When Bi2O3 (P-421c) is measured, the density is 9.17 g/cm³ (β, metastable phase). When Bi2O3 (P21/c) is measured, the cohesive energy is 1735.6 kJ/mol (298 K, standard enthalpy of atomisation). Calculations on Bi2O3 (P-421c) with DFT (r2SCAN) yield a density of 8.91 g/cm³, an energy above competing phases of 8 meV/atom and a cohesive energy of 3.89 eV/atom.

Calculations on NiBe2 intermetallic (Fd-3m) with DFT (r2SCAN) yield a density of 5.12 g/cm³, an energy above competing phases of 53 meV/atom, a cohesive energy of 4.38 eV/atom and a states at Fermi level of 0.61 per eV per atom.

With DFT (r2SCAN), we obtain for KTmAgO2 (potassium thulium silver oxide) (P2_1/m) a density of 7.17 g/cm³, an energy above competing phases of 65 meV/atom and a states at Fermi level of 0.06 per eV per atom.

Calculations on Pt3CTe (P-3) with r2SCAN+rVV10 yield a density of 12.69 g/cm³, an energy above competing phases of 167 meV/atom, a cohesive energy of 5.70 eV/atom and a states at Fermi level of 0.63 per eV per atom.

Calculations on Ta2NiC2 (tantalum nickel carbide) (I4/mmm) with DFT (r2SCAN) yield a density of 13.05 g/cm³, an energy above competing phases of -35 meV/atom, a cohesive energy of 7.74 eV/atom and a states at Fermi level of 0.27 per eV per atom.

Calculations on Cs2ErInBr4Cl2 (P2_1/c) with r2SCAN+rVV10 yield a density of 4.18 g/cm³ and an energy above competing phases of 31 meV/atom.

Calculations on Zr3Co3Ge2As (P-62m) with DFT (r2SCAN) yield a density of 7.94 g/cm³, an energy above competing phases of 51 meV/atom, a cohesive energy of 5.35 eV/atom and a states at Fermi level of 0.42 per eV per atom.

Calculations on Hg5GaP2O (P-1) with r2SCAN+rVV10 yield a density of 9.25 g/cm³, an energy above competing phases of 73 meV/atom, a cohesive energy of 2.26 eV/atom and a states at Fermi level of 0.14 per eV per atom.

With DFT (r2SCAN), we obtain for Ba2SmMgN3 (barium samarium magnesium nitride) (P3m1) a density of 5.65 g/cm³, an energy above competing phases of 95 meV/atom and a states at Fermi level of 0.28 per eV per atom.

Calculations on RuSbTe4 (P2_1/c) with r2SCAN+rVV10 yield a density of 7.41 g/cm³, an energy above competing phases of 178 meV/atom, a cohesive energy of 3.33 eV/atom and a states at Fermi level of 0.74 per eV per atom.

Calculations on Co2Zr2TaN5 (cobalt zirconium tantalum nitride) (P1) with r2SCAN+rVV10 yield a density of 8.36 g/cm³, an energy above competing phases of 76 meV/atom and a cohesive energy of 6.58 eV/atom.

With r2SCAN+rVV10, we obtain for Ge3MoSe6 (P1) a density of 5.17 g/cm³, an energy above competing phases of 39 meV/atom and a cohesive energy of 3.81 eV/atom.

Calculations on Mg5B4 (magnesium boride) (R-3m) with DFT (r2SCAN) yield a density of 2.22 g/cm³, an energy above competing phases of 8 meV/atom, a cohesive energy of 3.81 eV/atom and a states at Fermi level of 0.27 per eV per atom.

Calculations on Li6SbH2I (Fm-3m) with r2SCAN+rVV10 yield a density of 3.24 g/cm³, an energy above competing phases of 60 meV/atom and a cohesive energy of 2.56 eV/atom.

Calculations on Ta2MnIr3GaGe2 (P3m1) with DFT (r2SCAN) yield a density of 12.68 g/cm³, an energy above competing phases of 94 meV/atom, a cohesive energy of 6.21 eV/atom and a states at Fermi level of 0.41 per eV per atom.

Calculations on spinel CuCr2S4 with DFT (r2SCAN) yield a density of 4.13 g/cm³, an energy above competing phases of -61 meV/atom, a cohesive energy of 4.13 eV/atom and a states at Fermi level of 0.28 per eV per atom.

With DFT (r2SCAN), we obtain for LaSc3InN5 (lanthanum scandium indium nitride) (P-3) a density of 5.57 g/cm³, an energy above competing phases of 98 meV/atom and a cohesive energy of 5.77 eV/atom.

Calculations on Zn2Ga3Ge5 (zinc gallium germanide) (P-3m1) with DFT (r2SCAN) yield a density of 5.72 g/cm³, an energy above competing phases of 47 meV/atom, a cohesive energy of 3.04 eV/atom and a states at Fermi level of 0.14 per eV per atom.

With DFT (r2SCAN), we obtain for FeTa3N6 (iron tantalum nitride) (Pcca) a density of 9.93 g/cm³, an energy above competing phases of 116 meV/atom and a cohesive energy of 6.66 eV/atom.

Calculations on BiGaO2(CO3) (P-1) with r2SCAN+rVV10 yield a density of 6.56 g/cm³, an energy above competing phases of 21 meV/atom and a cohesive energy of 5.11 eV/atom.

With DFT (r2SCAN), we obtain for SrAg3GaSe4 (strontium silver gallium selenide) (I222) a density of 6.24 g/cm³, an energy above competing phases of 38 meV/atom, a cohesive energy of 3.37 eV/atom and a states at Fermi level of 0.01 per eV per atom.

With DFT (r2SCAN), we obtain for Cd2Zn3O5 (cadmium zinc oxide) (Cmc2_1) a density of 6.78 g/cm³, an energy above competing phases of 28 meV/atom and a cohesive energy of 3.53 eV/atom.

Calculations on Bi2PtO6 (P321) with r2SCAN+rVV10 yield a density of 9.70 g/cm³, an energy above competing phases of 107 meV/atom, a cohesive energy of 4.10 eV/atom and a states at Fermi level of 0.03 per eV per atom.

Experimentally, As2Te3 (C2/m) has a cohesive energy of 2.64 eV per atom (heats of formation). Experimentally, As2Te3 (monoclinic, C2/m) has a density of 6.25 g/cm³. With r2SCAN+rVV10, we obtain for As2Te3 (P2_1/m) (spin polarization neglected) a density of 6.21 g/cm³ and a cohesive energy of 2.72 eV/atom.

Calculations on In7V4Se14 (indium vanadium selenide) (P3) with DFT (r2SCAN) yield a density of 4.93 g/cm³, an energy above competing phases of 91 meV/atom, a cohesive energy of 3.57 eV/atom and a states at Fermi level of 0.24 per eV per atom.

Calculations on Hg3AsSe4I (P6_3mc) with r2SCAN+rVV10 yield a density of 7.16 g/cm³, an energy above competing phases of -8 meV/atom and a cohesive energy of 2.20 eV/atom.

Calculations on MoNiIrSi2 (molybdenum nickel iridium silicide) (P2_1/m) with DFT (r2SCAN) yield a density of 10.13 g/cm³, an energy above competing phases of 58 meV/atom, a cohesive energy of 5.89 eV/atom and a states at Fermi level of 0.45 per eV per atom.

Calculations on PdNbO4 (palladium niobium oxide) (P2_1/c) (spin polarization neglected) with DFT (r2SCAN) yield a density of 6.24 g/cm³, a cohesive energy of 5.43 eV/atom and a states at Fermi level of 0.468 per eV per atom.

With DFT (r2SCAN), we obtain for CuMoO4-III (P-1) a density of 5.56 g/cm³, an energy above competing phases of -8 meV/atom and a cohesive energy of 5.11 eV/atom.

With r2SCAN+U, we obtain for Nd2Cu2O5 (neodymium copper oxide) (Pbam) a density of 7.61 g/cm³ and an energy above competing phases of 32 meV/atom.

With r2SCAN+rVV10, we obtain for Tl3GaSb4 (thallium gallium antimonide) (Pm) a density of 8.17 g/cm³, an energy above competing phases of 65 meV/atom, a cohesive energy of 2.66 eV/atom and a states at Fermi level of 0.19 per eV per atom.

Calculations on Mg3IrO6 (magnesium iridium oxide) (P-31c) with DFT (r2SCAN) yield a density of 5.85 g/cm³, an energy above competing phases of 102 meV/atom and a cohesive energy of 4.92 eV/atom.